H + Cd system (two neutral atoms in free space), lowest-energy state found, zero impact parameter, as a function of c.m. collision energy by scalar-relativistic PBE0 (remark: not checked against measurements) → apsis of the collision at 1 eV 1.298 Å, apsis of the collision at 3 eV 1.168 Å, apsis of the collision at 10 eV 0.959 Å, apsis of the collision at 30 eV 0.737 Å, apsis of the collision at 100 eV 0.517 Å, apsis of the collision at 300 eV 0.3502 Å
He + N system (two neutral atoms in free space), lowest-energy state found, zero impact parameter, as a function of c.m. collision energy by scalar-relativistic LDA (remark: not checked against measurements) → apsis of the collision at 1 eV 1.564 Å, apsis of the collision at 3 eV 1.093 Å, apsis of the collision at 10 eV 0.720 Å, apsis of the collision at 30 eV 0.543 Å, apsis of the collision at 100 eV 0.3735 Å, apsis of the collision at 300 eV 0.2343 Å
an isolated pair of neutral He and Mg atoms, lowest electronic state found, head-on collision, by centre-of-mass energy by scalar-relativistic LDA (remark: not checked against measurements) → apsis of the collision at 1000 eV 0.1527 Å, apsis of the collision at 3000 eV 0.0742 Å
Sr + Cd system (two neutral atoms in free space), lowest-energy state found, zero impact parameter, as a function of c.m. collision energy by scalar-relativistic Hartree-Fock (remark: not checked against measurements) → apsis of the collision at 1 eV 2.953 Å, apsis of the collision at 3 eV 2.403 Å, apsis of the collision at 10 eV 1.909 Å, apsis of the collision at 30 eV 1.529 Å, apsis of the collision at 100 eV 1.187 Å, apsis of the collision at 300 eV 0.928 Å